Crystal	System	Method	Remark	Adsorption energy before reaction (negative if bound) [eV]	Reaction energy (from the separated reactants to the product) [eV]	Reaction energy (from the separated reactants to the product, at the best site found) [eV]
H-terminated Si(100)-(2×1), one H per dimer atom	etch step (*Si)2(*SiH)SiH + Br2(g) → (*Si)(*SiH)SiHBr + *SiBr (Br2 breaking the Si-Si back bond), 1.18 nm² cell	ωB97M-V//r²SCAN+rVV10	not checked against measurements	-0.21	-1.29	-1.44